First-principles data

r2SCAN+D4+SOC run on LaLu3S4TeSe in P1 finished: E_mix (ref. Lu4S4TeSe and La4S4TeSe, both C2/m) = 23.89 meV per atom